monoclinic zirconia, strontium–niobium complex (Sr_Zr–Nb_Zr), charge 0, spin 1/2, about C1 symmetry, nucleus: Zr with 7 O at 2.04 to 2.32 Å, 3.91 Å from the atom with the most spin by PBEsol on HSE06 geometries (remark: this charge is never the stable one; the isotropic part lacks core polarization) -> axial ⁹¹Zr hyperfine coupling b (A∥ = a + 2b) -4.01 MHz